Computed values

At the r2SCAN meta-GGA level, an In atom (neighbours O at 2.09, 2.09, 2.16, 2.24, 2.24 and 2.29 Å; nearest metal Ga at 3.02 Å; 4.97 Å from the defect) at an O vacancy holding one H (charge 0; as H on metal; the missing O was bonded to 1 Ga and 2 Zn; nearest metals Ga at 1.7 Å, Zn at 1.8 Å, Zn at 2.2 Å, Zn at 2.6 Å and Ga at 3.2 Å) in amorphous In-Ga-Zn oxide (In:Ga:Zn = 1:3:6) (remark: a learned potential made the glass; this form is never the stable one in HSE06) shows an atomic s spin population ρs in the PAW sphere of 0.003 electrons, a p-projected spin density integrated over the atomic PAW sphere of 0.002 electrons and an atomic d spin population ρd within the PAW radius of 0.001 electrons. According to r2SCAN meta-GGA, an O atom (neighbours Zn at 2.08 Å (which has 4 O), In at 2.12 Å (5 O), In at 2.16 Å (4 O), In at 2.19 Å (6 O); 2.91 Å from the defect) at an O vacancy (charge +1; the missing O was bonded to 3 In and 1 Ga; nearest metals Ga at 1.7 Å, In at 2.2 Å, In at 2.5 Å, In at 2.9 Å and In at 3.4 Å) in amorphous In-Ga-Zn oxide (In:Ga:Zn = 3:1:1) (remark: a learned potential made the glass; this form is never the stable one in HSE06) has an atomic s spin population ρs in the PAW sphere of 0.005 electrons and a p-projected spin density integrated over the atomic PAW sphere of 0.055 electrons. At the LAK on r2SCAN geometries level, an O atom (neighbours Ga at 1.82 Å (which has 4 O), Zn at 1.95 Å (4 O), In at 2.08 Å (5 O); 3.28 Å from the defect) at an O vacancy (charge +1; the missing O was bonded to 2 In, 1 Ga and 1 Zn; nearest metals Ga at 2.1 Å, In at 2.1 Å, Zn at 2.6 Å, In at 2.6 Å and Zn at 3.5 Å) in amorphous InGaZnO₄ with a low mass density of 4.75 g cm⁻³ (remark: a learned potential made the glass; this form is never the stable one in HSE06) shows an atomic s spin population ρs in the PAW sphere of 0.006 electrons and a p-projected spin density integrated over the atomic PAW sphere of 0.039 electrons. According to r2SCAN meta-GGA, an In atom (neighbours O at 2.11, 2.14, 2.15, 2.18 and 2.20 Å; nearest metal In at 3.13 Å; 2.02 Å from the defect) at an O vacancy (charge +1; the missing O was bonded to 3 In; nearest metals In at 2.0 Å, In at 2.0 Å, In at 2.2 Å, Ga at 3.5 Å and Zn at 3.7 Å) in amorphous In-Ga-Zn oxide (In:Ga:Zn = 3:1:2) (remark: a learned potential made the glass; this form is never the stable one in HSE06) has an atomic s spin population ρs in the PAW sphere of 0.027 electrons, a p-projected spin density integrated over the atomic PAW sphere of 0.025 electrons and an atomic d spin population ρd within the PAW radius of 0.010 electrons. According to LAK on r2SCAN geometries, an O atom (neighbours Ga at 1.85 Å (which has 4 O), Ga at 1.86 Å (4 O), Ga at 1.91 Å (3 O); 2.91 Å from the defect) at an O vacancy holding one H (charge 0; as H on metal; the missing O was bonded to 3 Ga; nearest metals Ga at 1.8 Å, Ga at 2.0 Å, Ga at 2.2 Å, Ga at 3.2 Å and Ga at 3.3 Å) in glassy Ga₂O₃ (remark: a learned potential made the glass; this form is never the stable one in HSE06) has an atomic s spin population ρs in the PAW sphere of 0.010 electrons and a p-projected spin density integrated over the atomic PAW sphere of 0.041 electrons. At the r2SCAN meta-GGA level, an O atom (neighbours Ga at 1.91 Å (which has 4 O), Zn at 2.00 Å (4 O), In at 2.16 Å (4 O), Zn at 2.22 Å (4 O); 3.09 Å from the defect) at an O vacancy holding one H (charge 0; as H on metal; the missing O was bonded to 2 In and 1 Ga; nearest metals In at 1.7 Å, In at 2.0 Å, Ga at 2.2 Å, Zn at 3.4 Å and Zn at 3.5 Å) in amorphous mixed oxide of indium, gallium and zinc in the atomic proportions 1:3:2 (remark: a learned potential made the glass; this form is never the stable one in HSE06) shows an atomic s spin population ρs in the PAW sphere of 0.005 electrons and a p-projected spin density integrated over the atomic PAW sphere of 0.030 electrons. At the r2SCAN meta-GGA level, an In atom (neighbours O at 2.13, 2.16, 2.22, 2.24, 2.25, 2.28 and 2.45 Å; nearest metal Ga at 3.00 Å; 3.58 Å from the defect) at an O vacancy holding one H (charge 0; as H on metal; the missing O was bonded to 3 In and 1 Ga; nearest metals In at 1.8 Å, In at 2.4 Å, Ga at 2.5 Å, In at 3.5 Å and In at 3.6 Å) in amorphous mixed oxide of indium, gallium and zinc in the atomic proportions 2:1:1 (remark: a learned potential made the glass; this form is never the stable one in HSE06) shows an atomic s spin population ρs in the PAW sphere of 0.003 electrons, a p-projected spin density integrated over the atomic PAW sphere of 0.002 electrons and an atomic d spin population ρd within the PAW radius of 0.002 electrons. According to LAK on r2SCAN geometries, an O atom (neighbours Ga at 1.83 Å (which has 4 O), Ga at 1.83 Å (3 O), Zn at 2.06 Å (5 O); 3.17 Å from the defect) at an O vacancy (charge +1; the missing O was bonded to 3 Ga; nearest metals Ga at 1.9 Å, Ga at 2.1 Å, Ga at 2.4 Å, Ga at 2.8 Å and Zn at 3.1 Å) in amorphous gallium zinc oxide with an atomic Ga:Zn ratio of 2:1 (remark: a learned potential made the glass; this form is never the stable one in HSE06) has an atomic s spin population ρs in the PAW sphere of 0.005 electrons and a p-projected spin density integrated over the atomic PAW sphere of 0.051 electrons.